SnGeTe3 in Ima2 / MACE-MPA-0 (machine-learned potential) (remark: doubtful: it relaxed to a cell whose proportions differ from the given one's by over 8%) / min. optical phonon freq. at Γ (imag. as negative) -26.32 cm^-1
Ta2AlC in R3m / GGA-PBEsol / bulk modulus 206 GPa [measured: Ta2AlC (MAX 211): bulk modulus = 251 GPa (anvil cell compression)]